Computed values

* ordered GaSe₀.₅S₀.₅ (space group No. 6), ultrathin sheet, 1 layer: PBEsol+D3(BJ) hole mass (harmonic mean over directions) 2.948 m_e
* CdAt₂ (space group No. 43): DFT (PBEsol) hole mass (harmonic mean over directions) 0.383 m_e
* GaAlTe₃ (space group No. 9): HSE06 hybrid DFT hole mass (harmonic mean over directions) 0.352 m_e
* HfPt2S6 (space group R-3), sheet, 3 layers: r2SCAN+D3(BJ)-ATM hole mass (harmonic mean over directions) 0.892 m_e
* ordered MgBr₀.₅I₁.₅ (space group No. 6): DFT-LDA hole mass (harmonic mean over directions) 0.659 m_e, shear modulus (Hill average) 12.35 GPa, Young's modulus (Hill average) 31.17 GPa, Poisson's ratio (Hill average) 0.262
* SbAsP₆ (space group No. 146): r2SCAN meta-GGA (remark: doubtful) hole mass (harmonic mean over directions) 0.574 m_e
* MgAg₂GeSe₄ (space group No. 5): DFT-LDA hole mass (harmonic mean over directions) 0.195 m_e
* KSnFBr₂ (space group No. 11), ultrathin sheet, 1 layer: rVV10 hole mass (harmonic mean over directions) 1.115 m_e
* ZnBi₂O₄ (space group No. 12): r2SCAN meta-GGA hole mass (harmonic mean over directions) 0.993 m_e
* YTaO₄ (space group No. 109): r2SCAN meta-GGA hole mass (harmonic mean over directions) 2.083 m_e
* Sn₃O₄ (space group No. 14): r2SCAN+D3(BJ) hole mass (harmonic mean over directions) 2.469 m_e
* ordered KI₀.₂₅Cl₀.₇₅ (space group No. 221): AM05 hole mass (harmonic mean over directions) 1.367 m_e, shear modulus (Hill average) 7.83 GPa, Young's modulus (Hill average) 19.71 GPa, highest zone-centre vibration of the computed cell 163.3 cm⁻¹, energy of mixing from KCl and KI in the Fm-3m structure 41.30 meV/atom, Poisson's ratio (Hill average) 0.258